crystal & space group & method & result \\
\hline
GaFe4Ta & F-43m & DFT-r2SCAN & absorption of a small sphere in water (400 to 700 nm) 12 μm²/μm³; absorption of a small sphere in water (700 to 1350 nm) 3.8 μm²/μm³ \\
C18H36N8O8S2 & P-1 & r²SCAN+rVV10 & gap slope with pressure -56.7 meV/GPa; calculated gap slope with log volume 0.84 eV; hydrostatic bulk modulus 14.8 GPa \\
KWO2F3 & Imma & DFT-HSE06 & calculated least direct gap 5.81 eV; calculated band gap with spin-orbit coupling 5.66 eV; calculated least direct gap with spin-orbit coupling 5.67 eV \\
Ga7NiLa2 & P4mm & DFT-r2SCAN & field gradient Vzz (Ni) -0.40 ×10²¹ V/m²; field gradient's asymmetry (Ni) 0.00; quadrupole coupling size (Ni) 1.58 MHz; highest NQR line (Ni) 0.791 MHz \\